Q: What does r²SCAN give for ThNi<sub>2</sub>H<sub>4</sub> (P6/mmm)?
A: The volume is 9.5 Å³ per atom.

Task: estimate the r²SCAN result for GdWB<sub>2</sub> (C2/m).
Answer: bulk modulus 169 GPa

Q: What does r²SCAN+U give for LiNiF<sub>3</sub> (R-3)?
A: The density is 4.00 g/cm³ and the energy above competing phases is 20 meV/atom.

Task: estimate the r²SCAN result for LiCoS<sub>2</sub> (P-3m1).
Answer: density 3.81 g/cm³, energy above competing phases -4 meV/atom and cohesive energy 3.95 eV/atom

Q: What does r²SCAN+rVV10 give for RaThF6 (R-3c)?
A: The energy of formation is -4.29 eV per atom.

Q: What does r²SCAN give for LiEuBr<sub>3</sub> (Pnma)?
A: The volume is 26.8 Å³ per atom.

Task: estimate the r²SCAN+U result for RbAgMnF6 (F-43m).
Answer: net moment 0.00 μB per atom

Q: What does PBE give for GaCrO<sub>3</sub> (R3c)?
A: The volume is 10.0 Å³ per atom.

Q: What does HSE06 give for SrSn2ICl5 (Ama2)?
A: The computed band gap is 3.22 eV.

Q: What does r²SCAN give for NaY<sub>2</sub>CuSe<sub>4</sub> (R3m)?
A: The energy of formation is -1.70 eV per atom.

Task: estimate the r²SCAN+rVV10 result for Bi<sub>2</sub>ScU<sub>3</sub>Te<sub>3</sub> (P6<sub>3</sub>/mcm).
Answer: net moment 1.07 μB per atom

Task: estimate the r²SCAN+rVV10 result for NaSrBi (P-62m).
Answer: energy of formation -0.92 eV per atom

Task: estimate the HSE06 result for PbBi<sub>2</sub>O<sub>4</sub>Br<sub>2</sub> (I4/mmm).
Answer: computed least direct gap 1.45 eV

Task: estimate the r²SCAN+U result for SrCoGe2O6 (C2/m).
Answer: energy of formation -2.11 eV per atom

Q: What does r²SCAN+rVV10 give for ZnIr<sub>2</sub>S<sub>4</sub> (Fd-3m)?
A: The volume is 17.6 Å³ per atom.

Q: What does LAK give for Ca<sub>2</sub>BeP<sub>2</sub> (Ibam)?
A: The energy of formation is -1.10 eV per atom.